1. hafnium(IV) oxide (Pca2₁, orthorhombic), Sr_Hf–Y_Hf center, charge 0, spin 1/2, about C1 symmetry, nucleus: Hf with 7 O at 2.06 to 2.20 Å, 2.12 Å from the atom with the most spin: DD-PBE0 on HSE06 geometries (remark: a lower, rearranged state exists; the electron may be partly the host's own; the isotropic part lacks core polarization) isotropic ¹⁷⁷Hf hyperfine coupling a -20.7 MHz, axial ¹⁷⁷Hf hyperfine coupling b (A∥ = a + 2b) 0.58 MHz